Calculated properties

With r2SCAN+rVV10, we obtain for the band of the antisymmetric Hf-O stretch of OH bonded to two Hf (the higher in wavenumber of 2 such; one mode per cell) at the reacting site after the step O-HfCl3* + H2O → O-HfCl2(OH)* + HCl (earlier: HfCl4 binds at O-H and loses Cl as HCl) on a-HfO$_2$ (6.7 OH/nm²) (1.2 nm² surface cell) (remark: such values missed their lab check in r2SCAN+rVV10; one small patch, and a learned potential made the glass; the product may have lower forms; less sure, as it couples to atoms that were held) a harmonic frequency of 609 cm^-1 and a harmonic wavenumber after deuteration (H → D) of 584 cm^-1.